* gaseous MoSF, name: fluorosulfidomolybdenum: B2GP-PLYP-D3(BJ)//ωB97X-D3(BJ) (remark: not checked against measurements; a ground state's spin is unsure; spin-contaminated) vertical detachment energy of the anion 1.99 eV
* gaseous B(SiH3), name: (silyl)boron: PBE0-D3(BJ)//ωB97X-D3(BJ) (remark: not checked against measurements) vertical detachment energy of the anion 1.29 eV
* gaseous CoFCl2, name: dichlorofluorocobalt: CCSD(T)//ωB97X-D3(BJ) (remark: not checked against measurements; not a one-electron transition, so may not be a spectrum's first strong band) vertical detachment energy of the anion 4.81 eV
* gaseous TiF(NH3), name: amminefluorotitanium: ωB97M-V//ωB97X-D3(BJ) (remark: not checked against measurements) vertical detachment energy of the anion 0.53 eV
* gaseous SbO2(OH), name: hydroxodioxoantimony: ωB97M-V//ωB97X-D3(BJ) (remark: not checked against measurements; spin-contaminated) vertical detachment energy of the anion 3.85 eV
* gaseous Zr(MeCp), name: (methylcyclopentadienyl)zirconium: r2SCAN-D4//ωB97X-D3(BJ) (remark: not checked against measurements) vertical detachment energy of the anion 0.63 eV
* gaseous RhH2Cl, name: chlorodihydridorhodium: CCSD(T)//ωB97X-D3(BJ) (remark: not checked against measurements) vertical detachment energy of the anion 3.30 eV
* gaseous CCl2I2, name: dichlorodiiodomethane: CCSD(T)//ωB97X-D3(BJ) (remark: not checked against measurements; spin-contaminated) vertical detachment energy of the anion 2.62 eV
* gaseous HfCl(OH), name: chloro(hydroxo)hafnium: PBE0-D3(BJ)//ωB97X-D3(BJ) (remark: not checked against measurements) vertical detachment energy of the anion 0.92 eV
* gaseous CH2FCl, name: chlorofluoromethane: r2SCAN-D4//ωB97X-D3(BJ) (remark: not checked against measurements; not a one-electron transition, so may not be a spectrum's first strong band) VDE (fragmented anion, loosely held together) 3.56 eV
* gaseous Ni(acac)2, name: bis(acetylacetonato)nickel: PBE0-D3(BJ)//ωB97X-D3(BJ) (remark: not checked against measurements) vertical detachment energy of the anion 1.35 eV
* gaseous PtOBr2, name: dibromooxoplatinum: r2SCAN-D4//ωB97X-D3(BJ) (remark: not checked against measurements) vertical detachment energy of the anion 3.61 eV